DFT results

Task: estimate the PBEsol on rescaled r²SCAN geometries result for the N-O pair (interstitial N and interstitial O) in cubic copper (Fm-3m, #225) (supercell, N_sites = 108) (remark: not checked against measurements).
Answer: binding energy of the lowest-energy configuration found (positive = attractive) 0.059 eV